DFT results

crystal; system; theory; remark; result
amorphous SiO2 with 4.1×10¹⁴ OH/cm²; "reaction [C4H10O2Si]H* + MoO2Cl2 → [C4H10O2Si]MoO2Cl* + HCl at a full inhibitor layer of butyltrihydroxysilane (bound by Si(nBu)(OH)3 + H* → SiC4H11O2* + H2O; 2.8 per nm²), less one molecule per cell,, in-plane cell area 1.45 nm²"; HSE06-D3(BJ)//r2SCAN+rVV10; "not checked against measurements; one patch of a glass that a learned potential made; the separated products may be too high; the slab has a lower form"; overall energy change of reaction from isolated reactants to isolated products -0.34 eV
bare Ru(0001); "reaction HfCp(NMe2)3 → C11H22HfN3* + H* (by C-H scission; HfCp(NMe2)3 = (cyclopentadienyl)tris(dimethylamido)hafnium) at a full inhibitor layer of bis(dimethylamino)dimethylsilane (bound by SiMe2(NMe2)2 → SiC6H17N2* + ½ H2; 1.9 per nm²), 1.57 nm² cell"; optB88-vdW//r2SCAN+rVV10; "not checked against measurements; the inhibitors move aside, over an unknown barrier"; final-state energy with products adsorbed, relative to reactants at infinite separation -0.27 eV
loss of one O atom from adsorbed CH2CHO to the Mo(110) surface, leaving CH2CH* and O*; -; rev-vdW-DF2; not checked against measurements; reaction energy with each species adsorbed separately -1.64 eV
the reaction H2* → 2 H* on Rh(111) precovered with 11.9 O per nm²; 1.01 nm² cell; RPBE//rev-vdW-DF2; not checked against measurements; reaction energy with each species adsorbed separately -0.20 eV
clean (110) surface of tungsten; "reaction [C2H5O]* + HfI4 → I* + [C2H5O]HfI3 at a full inhibitor layer of ethanol (bound by EtOH → C2H5O* + ½ H2; 6.7 per nm²), in-plane cell area 1.48 nm²"; optB88-vdW//r2SCAN+rVV10; not checked against measurements; final-state energy with products adsorbed, relative to reactants at infinite separation -0.81 eV
H loss from CH2C(CH)CH* to give CHC(CH)CH* and H* on the Si-terminated (10-11) facet of hexagonal-phase MoSi2; -; r2SCAN+rVV10//rev-vdW-DF2; not checked against measurements; reaction energy with each species adsorbed separately 0.04 eV
the reaction HCHO* → CH2* + O* on Si-terminated tetragonal WSi2(112); -; r2SCAN+rVV10//rev-vdW-DF2; "not checked against measurements; the surface itself rearranges"; reaction energy with each species adsorbed separately -1.07 eV
loss of one H atom from adsorbed CH3C(NH)NH2 to the Co(0001) surface, leaving CH3C(N)NH2* and H*; -; optB88-vdW//rev-vdW-DF2; not checked against measurements; reaction energy with each species adsorbed separately -0.59 eV
conversion of the adsorbed amidinate complex Al(Me-amd)Cl2 to surface-bound Al(Me-amd)Cl and Cl species on Al3Sc(111) terminated by a mixed aluminum–scandium layer; Me-amd: N,N'-dimethylacetamidinate; rev-vdW-DF2; "this method puts whole depositions too far uphill; a pose with a barely broken bond is lower"; reaction energy with each species adsorbed separately -0.33 eV
loss of one H atom from adsorbed CHCHCHO to the Cu(111) surface, leaving CHCHCO* and H*; -; r2SCAN+rVV10//rev-vdW-DF2; not checked against measurements; reaction energy with each species adsorbed separately 0.43 eV
the reaction Si2Cl6* → 2 SiCl3* on Si-terminated NbSi2(10-12); -; optB88-vdW//rev-vdW-DF2; not checked against measurements; reaction energy with each species adsorbed separately -1.14 eV
the reaction SiH2OC(CH3)(CHC(CH3)(O))* → acac* + SiH2* on Ni/Si-terminated NiSi(010) (axes b < a < c); acac: acetylacetonate; optB88-vdW//rev-vdW-DF2; not checked against measurements; reaction energy with each species adsorbed separately -0.51 eV
otherwise clean Si(001)-2×1 at ε∥ = −1.5%; "reaction SiH2Cl* → SiHCl* + H* (decomposition of an adsorbed fragment; the group's H moves to a surface Si atom that is three or more bonds from its site, and its Si atom bonds to a surface Si atom that is two bonds from its site) at the two atoms of one dimer (Si-SiH2Cl and Si-Cl), in-plane supercell area 2.29 nm²"; rev-vdW-DF2//r2SCAN+rVV10; not checked against measurements; energy change of the reaction -0.76 eV
the reaction CH3C(C)CH2* → CH3C(C)CH* + H* on Al/Ni-terminated NiAl(110); -; optB88-vdW//rev-vdW-DF2; not checked against measurements; reaction energy with each species adsorbed separately 0.19 eV
Ti(0001) with 0.8 Cl per nm² on its terrace; etch step *Ti + *Cl → TiCl(g) (the Ti is an adatom, and takes Cl from the terrace), 1.19 nm² cell; RPBE//r2SCAN+rVV10; "not checked against measurements; its electronic state is in doubt; r2SCAN+rVV10's magnetism here may be an artefact; the open-shell product is less sure"; "ΔE_rxn (to separated products) 3.98 eV; E_des of the gaseous product 3.90 eV"
surface reaction CH3CCHC_ads → CH2CCHC_ads + H_ads on IrAl(110), Al/Ir termination; -; optB88-vdW//rev-vdW-DF2; not checked against measurements; reaction energy with each species adsorbed separately -0.12 eV
hydroxylated m-ZrO2(-111) surface (4.5 bridging OH/nm²); "reaction [C6H6N]* + Ru(tmm)(CO)3 → [C6H6N]Ru(tmm)(CO)2* + CO (Ru(tmm)(CO)3 = tricarbonyl(trimethylenemethane)ruthenium) at a full inhibitor layer of aniline (bound by aniline + OH* → C6H6N* + H2O; 2.3 per nm²), less one molecule per cell,, in-plane cell area 1.33 nm²"; rev-vdW-DF2//r2SCAN+rVV10; "not checked against measurements; the separated products may be too high"; overall energy change of reaction from isolated reactants to isolated products 1.03 eV
amorphous InGaZnO4 with 6.9 OH per nm²; "reaction O-H* + O-AlEt2* → (O)2AlEt* + C2H6 (later ligand exchange; following O-H* + AlEt3 → O-AlEt2* + C2H6; the grafted Al is bonded to one O and one OH of the surface), 1.16 nm² cell"; rev-vdW-DF2//r2SCAN+rVV10; "not checked against measurements; one patch of a glass that a learned potential made; other bonds change too"; reaction energy with products at infinite separation 0.88 eV
elementary step Al(CH3)Br2* + * → Al(CH3)Br* + Br* on Al3Ti(110) with Al termination; -; optB88-vdW//rev-vdW-DF2; this method puts whole depositions too far uphill; reaction energy with each species adsorbed separately 0.14 eV
bare TiN(100) slab; "reaction BuNH2 → C4H10N* + H* (by C-H scission, on the surface's metal atoms; BuNH2 = butylamine), in-plane cell area 1.16 nm²"; rev-vdW-DF2//r2SCAN+rVV10; not checked against measurements; final-state energy with products adsorbed, relative to reactants at infinite separation -0.33 eV
Co(CO)(NO)_ads → Co(NO)_ads + CO_ads on the Co/Si-terminated (100) face of CoSi (areal density of preadsorbed Si = 15.4 nm⁻²); slab cell with a surface area of 1.17 nm²; optB88-vdW//rev-vdW-DF2; "this method puts whole depositions too far uphill; the surface itself rearranges; the layer rearranges into a higher form than its reference, and a lower one may exist"; reaction energy with each species adsorbed separately 0.15 eV
the reaction Al(CH3)2Cl* + RhCl(CO)2* → Al(CH3)2Cl2* + Rh(CO)2* on Al/Rh-terminated RhAl(110); -; r2SCAN+rVV10//rev-vdW-DF2; this method puts whole depositions too far uphill; reaction energy with each species adsorbed separately -0.25 eV
Nb(110) with 3.3 Br per nm² on its terrace; etch step *NbBr + *Br → NbBr2(g) (the Nb is an adatom, and takes Br from the terrace), 1.23 nm² cell; r2SCAN+rVV10; "not checked against measurements; the open-shell product is less sure"; "ΔE_rxn (to separated products) 5.38 eV; E_des of the gaseous product 5.52 eV"
CH3OH(a) → CH2OH(a) + H(a) step on the C49-TiSi2(021) slab terminated by Si (bulk cell with a < c < b); -; optB88-vdW//rev-vdW-DF2; not checked against measurements; reaction energy with each species adsorbed separately -0.57 eV
splitting of SiH2N(CH3)2* into N(CH3)2* and SiH2* on the Mo5Si3(110) surface with silicon as the outermost layer; -; RPBE//rev-vdW-DF2; not checked against measurements; reaction energy with each species adsorbed separately 0.16 eV
loss of one O atom from adsorbed CHCHO to the Pt(111) surface, leaving C2H2* and O*; -; RPBE//rev-vdW-DF2; not checked against measurements; reaction energy with each species adsorbed separately 0.63 eV
AlH2* + CuCl* → AlH2Cl* + Cu* step on the (001) surface of θ-CuAl2 with Al termination; -; RPBE//rev-vdW-DF2; "this method puts whole depositions too far uphill; the surface itself rearranges"; reaction energy with each species adsorbed separately 0.03 eV
dissociation of adsorbed CH into adsorbed C and H atoms on the Co/Si-terminated CoSi2(110) surface; -; r2SCAN+rVV10//rev-vdW-DF2; not checked against measurements; reaction energy with each species adsorbed separately 0.86 eV
amorphous Si3N4 with 4.3 NH2 and 4.3 NH per nm²; "reaction N-H* + MoCl5 → N-MoCl4* + HCl at a full inhibitor layer of butanoic acid (bound by nPrCOOH + NH2* → C4H7O2* + NH3; 4.3 per nm²), 1.16 nm² cell"; HSE06-D3(BJ)//r2SCAN+rVV10; "not checked against measurements; its edge-sharing tetrahedra may be unusually reactive; one patch of a glass that a learned potential made; the separated products may be too high; the slab has a lower form"; overall energy change of reaction from isolated reactants to isolated products -0.40 eV
otherwise hydrogen-covered 4H-SiC(000-1); "reaction SiHCl(g) → SiHCl* (addition to dangling bonds; one Si atom bonds to the bare site) at a bare C atom, adjacent C-H group, surface supercell of 0.98 nm²"; HSE06-D3(BJ)//r2SCAN+rVV10; not checked against measurements; reaction energy relative to the separated reactants -3.31 eV
clean AlAs(110); reaction P (adatom) + As (top layer) → P (top layer) + As (adatom) (an adatom's exchange into the top layer), 1.36 nm² cell; r2SCAN+rVV10; not checked against measurements; "energy change of the reaction -0.03 eV; reaction energy for forming the product at the most favorable site found -0.21 eV"
otherwise clean Si(001)-(2×1) with all first-layer atoms being Ge; "reaction GeH3* → GeH2* + H* (decomposition of an adsorbed fragment; the group's H moves to a surface Ge atom that is three or more bonds from its site, and its Ge atom bonds to a surface Ge atom that is two bonds from its site) at the two atoms of one dimer (Ge-GeH3 and Ge-H), in-plane supercell area 2.36 nm²"; HSE06-D3(BJ)//r2SCAN+rVV10; not checked against measurements; reaction energy for forming the product at the most favorable site found -0.46 eV